First-principles data

According to r²SCAN+rVV10, the etch step (*Si)2SiCl2 → the surface without it + SiCl2(g) (SiCl2 leaving; once the site has reacted with 1 Cl2) on Si(111), with one Cl on each top Si atom (1.15 nm² cell) (remark: this method missed its lab check on barriers; a structure isn't fully relaxed; an adsorbed atom starts beneath the surface; includes the strain of a crowded layer; its electronic state is in doubt) has an activation barrier of 1.02 eV.

At the PBEsol level, Ir at the coincidence interface of Cu(111) with bcc Ta(110) (one solute atom per 0.78 nm², matched at 14:10 surface cells, rotated by 10.2°, Ta strained by 3.1% and -2.7%) (remark: the same calculation in r2SCAN missed its lab check; an idealized interface, with no sites tried inside the Ta; the conductor would break within itself first) shows a Rice-Wang change in the work of separation per solute atom (negative if embrittling) (solute on the Cu fracture surface) of 1.33 eV.

According to rev-vdW-DF2, the band of the Si-O stretch of OH bonded to Hf and Si (mixed with the bend of OH bonded to Si; motion of the slab's own bonds; 2 modes per cell) at the reacting site after the step O-HfCl3* + H2 → O-HfHCl2* + HCl (earlier: HfCl4 binds at O-H and loses Cl as HCl) on α-cristobalite SiO2(101) with 4.9 single silanols per nm² (1.6 nm² cell) (remark: such values missed their lab check in r2SCAN+rVV10; the product may have lower forms; less sure, as it couples to atoms that were held) has a harmonic wavenumber (intensity-weighted mean) of 825 cm-1.

At the HSE06 level, Sb on Sn's site next to a vacancy of Sn in rutile SnO2 in P42/mnm (charge -2, spin 1/2, about C1 symmetry, nucleus: Sb with 6 O at 1.88 to 2.07 Å, part of the defect, 5.11 Å from the atom with the most spin) (remark: not fully relaxed; the isotropic part lacks core polarization) shows a principal ¹²¹Sb hyperfine value (smallest in size) of -0.51 MHz, a principal ¹²¹Sb hyperfine value (middle in size) of -0.93 MHz and a principal ¹²¹Sb hyperfine value (largest in size) of -1.00 MHz.

At the PBEsol ΔSCF on r²SCAN+rVV10 geometries level, an F atom (bonded to Al of the surface; accepting 2 H bonds from O) of reacted HF (split into F (on Al) and H (on O)) on hydroxyl-terminated alpha-Al₂O₃(1-102) with 4.1 terminal and 4.1 bridging OH groups per square nanometer (coverage 0.82 per nm²) (remark: its lab check passed, but had no case like this; other products may be lower) shows a core-level F 1s binding energy (from the vacuum level of the adsorbate-free surface, calibrated to one measured line) of 689.87 eV.

According to rev-vdW-DF2, the reaction Ru(PhEt)(chd)* + O* → Ru(cyclo[CH2CHCHCHCHCH])(PhEt)* + OH* on Ru(10-15) precovered with 5.9 O per nm² (1.69 nm² cell, PhEt: ethylbenzene, chd: 1,3-cyclohexadiene) (remark: this method missed its lab check on clean surfaces' barriers; a bond is so stretched that an adsorbate may be little more than its pieces; the layer rearranges into a higher form than its reference, and a lower one may exist; the barrier may be far too high, as the path may not begin at the reactant's lowest pose; the search may have missed a lower arrangement of the layer; a lower path, on which other bonds change too, may exist; only an estimate, as no saddle converged) has an activation barrier from the separately adsorbed reactants of 1.31 eV.

According to PBEsol ΔSCF on r²SCAN+rVV10 geometries, an In atom (in CH3In; bonded to C, and to Si and Ge of the surface) of reacted InMe3 (split into CH3In (on Ge and Si), CH3 (on Ge) and CH3 (on Si)) on bare Si0.5Ge0.5(100), with buckled dimers (p(2×2)) (coverage 0.82 per nm²) (remark: not checked against measurements; one random arrangement of the alloy; other products may be lower) has a core-level In 3d5/2 binding-energy shift (relative to In bonded to 3 C in gaseous InMe3) of -1.30 eV.

According to rev-vdW-DF2, the SiClF adsorbate on a Mo/Si-terminated (110) slab of tetragonal MoSi₂ has a net Bader charge on the adsorbate of -0.50 e and a work function change on adsorption (one adsorbate per 1.25 nm²) of 0.39 eV.

At the r²SCAN on HSE06 geometries level, the V_O-La_Hf associate in hafnon (HfO₄Si) (charge +2, spin 1/2, about C1 symmetry, nucleus: O with 1 Si at 1.60 Å, 1 Hf at 2.13 Å and 1 La at 2.43 Å, 2.41 Å from the atom with the most spin) (remark: the defect's images may have set the spin's place; in a test radical the isotropic part was over 25% off the all-electron value) shows an isotropic ¹⁷O hyperfine coupling a of -10.9 MHz and an axial ¹⁷O hyperfine coupling b (A∥ = a + 2b) of -18.8 MHz.

At the harmonic transition-state theory on optB88-vdW//rev-vdW-DF2 level, *MoN(PF₃)₂ → *MoN(PF₃) + *PF₃ on β-Mo₂N(001) (Mo/N-terminated) (remark: the same calculation in rev-vdW-DF2 missed its lab check on barriers; the barrier may be too low, as DFT didn't follow the whole path; an earlier saddle may be higher) shows a log10 of the forward rate constant in s⁻¹ (200 °C) of 3.9, a log10 of the forward rate constant in s⁻¹ (300 °C) of 5.5 and a log10 of the forward rate constant in s⁻¹ (400 °C) of 6.6.

According to harmonic transition-state theory on rev-vdW-DF2, H₂O_ads + Cl_ads → HCl_ads + OH_ads on mixed Al/Cu-terminated η2-CuAl(001) (b < c < a) (remark: this method missed its lab check on barriers; a lower minimum lies just before the saddle) has a log10 of the forward rate constant in s⁻¹ (200 °C, per site at unit coverages) of 4.6, a log10 of the forward rate constant in s⁻¹ (300 °C, per site at unit coverages) of 6.3 and a log10 of the forward rate constant in s⁻¹ (400 °C, per site at unit coverages) of 7.5.

At the RPBE//r²SCAN+rVV10 level, the etch step (*N)2(*NH)Si(OH) + H2O(g) + NH3(g) → (*N)(*NH)Si(OH)2 + *NH + NH3(g) (H2O breaking the Si-N back bond (to *N), with NH3 as the proton's relay) on β-Si₃N₄(0001) with NH₂ and NH coverages of 6.0 and 6.0 nm⁻² (1.50 nm² cell) (remark: not checked against measurements; a better way to the gas may need less) shows a desorption energy of the gaseous product of 0.06 eV.

At the r2SCAN level, ZnSe:P (F-43m, N_P = 6.9×10²⁰ cm⁻³, 3.12% of Se sites) (periodic array of neutral dopants, at the undoped r2SCAN lattice, no spin-orbit coupling) (remark: not checked against measurements) shows a number of free holes per dopant of 1.

At the rev-vdW-DF2 level, an ordered monolayer of the thiol C12H23F3S (R-SH → RS* + ½ H2, R = 12,12,12-trifluorododecyl) on Rh(111) (clean surface) (4.02 molecules per nm², 1 per cell) (remark: this kind of calculation missed its lab check; such changes were mostly too negative) shows a change in work function on coating of -0.40 eV.

According to HSE06, the Zn_Ga-C_O associate in monoclinic Ga₂O₃ (charge 0, spin 1/2, on the Ga site with 4 O at a mean 1.84 Å and the O site with 3 Ga at a mean 1.87 Å, about C1 symmetry, nucleus: O with 1 C at 1.46 Å and 2 Ga at 2.00 Å, 1.46 Å from the atom with the most spin) has a principal ¹⁷O hyperfine value (smallest in size) of 1.83 MHz, a principal ¹⁷O hyperfine value (middle in size) of 3.62 MHz, a principal ¹⁷O hyperfine value (largest in size) of -30.2 MHz and a core-polarization part of the isotropic ¹⁷O hyperfine coupling of 7.28 MHz.

At the PBEsol ΔSCF on r²SCAN+rVV10 geometries level, an F atom (bonded to Xe, and to Hf of the surface) of intact adsorbed XeF2 on bare (-111) surface of monoclinic HfO₂ (coverage 0.76 per nm²) (remark: not checked against measurements; at best metastable, as a reacted form is lower; less sure, as electrons probably drifted into a level that the hole pulls down) shows a core-level F 1s binding-energy shift (relative to F bonded to Xe in gaseous XeF2) of -0.55 eV.

At the RPBE-D3(0) on r²SCAN+rVV10 geometries level, one F atom on free-standing monolayer 1H-WS₂ with two S vacancies, one in each face and as close as they can be (where it lands) shows a net spin moment of 1 μB.

According to r2SCAN, cobalt occupying nickel sites at a Σ7 (321)/[-111] symmetrical tilt boundary in NiAl with the CsCl structure (3.26 solute atoms per nm²) has a shortest Co-Al distance of 2.39 Å, a shortest Co-Ni distance of 2.79 Å, a Bader charge of the Co solute of -2.09 e and an expansion normal to the boundary, relative to the clean one of 0.01 Å.

According to PBEsol on r²SCAN geometries, an extra Pt atom in OSG (SiCOH) in which one quarter of the bridges are CH₂ (charge 0, mean over cells' lowest sites) (remark: not checked against measurements; the glass is a bond-switching model) has a solution energy (against bulk Pt) of 2.46 eV and a solution energy (against a free Pt atom) of -3.96 eV.

At the BEEF-vdW on rescaled rev-vdW-DF2 geometries level, a substitutional H impurity at a lattice site 4.7 Å beneath the (111) surface of Al (H sits at the side of the vacancy, whose formation is included) (remark: the same calculation in rev-vdW-DF2 missed its lab check on pure metals) shows a substitution energy (H taken from gaseous ½ H2, Al returned to solid Al) of 1.19 eV.

At the PBE0-D3(BJ)//ωB97X-D3(BJ) level, the gas-phase oxidative addition TaHCp2 + GeH4 → TaH2(GeH3)Cp2 (remark: the same calculation in ωB97M-V missed its lab check on transition metals' reaction enthalpies; strong spin-orbit coupling is left out) shows a reaction enthalpy at 298 K of -163.0 kJ/mol.

At the r2SCAN level, V_O with added F near the a-La₂O₃/a-HfO₂ interface (0.5 Å into the amorphous HfO2 from interface 1) (remark: one site in one model; not checked against measurements) shows a binding energy (positive if bound) relative to a free F atom (charge +1 before and after) of 7.03 eV and a binding energy (positive if bound) relative to a free F atom (Fermi level at the CBM of amorphous La2O3) of 6.07 eV.

According to r²SCAN on r²SCAN+rVV10 geometries, a C atom (in CH3; bonded to 3 H, and to Au of the surface) of the adsorbed product of the step AlMe3 → AlMe2* + Me* on bare Au(111) (coverage 0.86 per nm²) (remark: the real surface's full reconstruction is left out; the product may have lower forms) has a Bader charge of C (ground state) of -0.16 e, a Bader charge of C (with the core hole, counting its charge) of -1.10 e and an adsorbate's gain of Bader electrons with the core hole (which overstates the charge transfer) of 0.77.

According to LDA, wz-Al₀.₇₅Sc₀.₂₅N:Zn,Hf with 4.17% Zn and 4.17% Hf as percentages of all cation sites (stress-free, one quasi-random Al32Sc12Hf2Zn2N48 cell, uniform polarization reversal through the layered hexagonal structure) (remark: not checked against measurements) has a switching barrier of 63.7 meV per formula unit, an energy of the reversed state relative to the start, with the dopants left in place of 9.3 meV per formula unit and a spontaneous polarization (half the charge switched along c) of 112.2 μC/cm².